{"formula": "Ru substituting for Al at the Al₃Sc(111)/N-terminated WC-type TaN(0001) coincidence interface", "case": "most stable solute position, Γ = 1/0.87 atoms/nm², 1:4 interface supercell, twisted by 0°, TaN lattice strained -1.6% and -1.6%", "xc": "r²SCAN", "remark": "an idealized interface, with no sites tried inside the TaN", "r_min(Ru–Sc) measured from the solute [angstrom]": 2.73, "r_min(Ru–Al) measured from the solute [angstrom]": 2.74, "Q_Bader(Ru solute) [e]": -2.51, "V_Voronoi of the Ru solute [Å^3]": 15.8}